ScTi2N2 (Immm) was studied in r2SCAN, where its percent expansion of the a axis for 1% volume expansion equals 0.31, its relative change in lattice constant b (%) for a volume expansion of 1% equals 0.23 and its relative change in cell parameter c (%) for a relative volume change of 1% equals 0.46.